First-principles data

formula; space group; observed; theory; result
thallium carbodiimide; C2/m; -; HSE; theoretical VBM–CBM gap 1.94 eV
orthorhombic barium fluoride; Pnma; "density = 5.409 g/cm³ (orthorhombic); BaF2 (Fm-3m): cohesive energy = 366.7 kcal/mol"; r²SCAN; "calculated density 5.43 g/cc; energy above the convex hull of competing phases 20 meV per atom; crystal binding energy relative to isolated atoms 5.43 eV/atom"
HfZr2O6; P42/nmc; -; r²SCAN; "calculated density 7.51 g/cc; energy above the convex hull of competing phases 34 meV per atom; crystal binding energy relative to isolated atoms 7.59 eV/atom"
Ti2La3O7; I4/mmm; -; r²SCAN; net magnetic moment μ 0.00 μB per atom